Calculated properties

Crystal & Symmetry & Method & Remark & Magnetic moment per atom [Bohr magnetons per atom] \\
\hline
NiYSrH5 & #11 & DFT-r2SCAN & - & 0.00 \\
InCd12Na & #226 & DFT-PBEsol & - & 0.00 \\
Heusler AlPt2Sc & - & DFT-r2SCAN & - & 0.00 \\
Ba3Ti3O12B2 & #157 & r²SCANh & - & 0.00 \\
Fe2AgSe3 & #62 & DFT-r2SCAN & - & 0.00 \\
CaO & Cmmm & DFT-HSE06 & - & 0.00 \\
stibnite-type BiSbSe3 & - & r²SCAN+rVV10 & - & 0.00 \\
Be3Ti2Ge & #194 & DFT-r2SCAN & the magnetic order is undecided & 0.29 \\
LiF & Fm-3m & DFT-r2SCAN & - & 0.00 \\
Hg2TlO3 & #59 & DFT-PBEsol & - & 0.00 \\
MgB4 & #191 & r²SCAN+rVV10 & - & 0.00 \\
KNbO2F2 & Pbcm & r²SCANh & - & 0.00 \\